[HISS+SOC] MgCd2Zn2S5 (Cm, no. 8), (010) face, film thickness 3.9 Å (remark: doubtful: it includes the strain energy of another functional's geometry): E_surf = 0.41 J/m²
[MACE-MPA-0 (machine-learned potential)] NaSiGe5 (Cmc2_1, no. 36) (remark: doubtful: it relaxed to a cell whose proportions differ from the given one's by over 8%): transverse elastic wave velocity in the polycrystal = 2.301 km s⁻¹, θ_D^el = 273.5 K